Calculated properties

## amorphous InGaZnO4, O atom (bonded to 1 In, 1 Ga and 2 Zn; 3.34 Å from the defect) at an O vacancy holding one H (charge +1; as H on metal; the missing O was bonded to 1 In, 1 Ga and 1 Zn; nearest metals Ga at 1.7 Å, Zn at 2.1 Å, In at 2.3 Å, Zn at 2.8 Å and Zn at 3.0 Å)
HSE06 on r2SCAN geometries results
remark: such values missed their lab check; a learned potential made the glass; the sign means little, as η is near 1
C_Q(¹⁷O): 3.63 MHz